Computed values

At the LAK on r2SCAN geometries level, an O atom (neighbours Zn at 1.98 Å (which has 4 O), In at 2.03 Å (4 O), In at 2.13 Å (6 O); 2.42 Å from the defect) at an O vacancy (charge +2; the missing O was bonded to 1 In, 1 Ga and 2 Zn; nearest metals Zn at 2.1 Å, Zn at 2.3 Å, In at 2.5 Å, Zn at 3.0 Å and Ga at 3.1 Å) in amorphous InGaZnO4 (cooled at 3 K/ps) (remark: such values missed their lab check; a learned potential made the glass; includes a lasting rearrangement of the glass; the sign means little, as η is near 1) shows a ¹⁷O NMR quadrupolar coupling parameter C_Q of -3.34 MHz and a quadrupolar asymmetry of 0.89.